CdZn₃Se₃Te (space group Imm2) by hybrid DFT (HSE06) => computed energy gap 1.47 eV
stannite-type Cu₂ZnGeTe₄ by PET-OMat-S (machine-learned potential) => E_f -0.19 eV atom⁻¹
Y₂ScGaN₄ (space group Cmmm), at the lattice parameters of Y₂ScInN₄ by DFT-LDA => computed energy gap 0.45 eV
CuHg₂InS₄ (space group Cm), (100) in-plane biaxial strain of -3.6% by DFT-LDA => computed energy gap 0.00 eV
niobium monoxide (NbO) (space group I4̄m2) by RPA@r2SCAN => E_f -1.55 eV atom⁻¹; vs observed: NbO (Pm-3m): formation enthalpy = -419.9 kJ/mol, or -2.176 eV/atom (298 K)
ordered AlP₀.₈Sb₀.₂ (space group R3m) by r2SCAN+D3(BJ) (remark: doubtful: it includes the strain energy of another functional's geometry) => E_f -0.56 eV atom⁻¹
TaMoRh₈ (space group Cmmm), (001) in-plane biaxial strain of +1% by hybrid DFT (HSE06) => volume 14.2 Å^3/atom
ErLi₂Au₃ (space group P4/mmm), at the lattice parameters of LaLi₂Au₃ by DFT-LDA => magnetic moment 0.39 μ_B/atom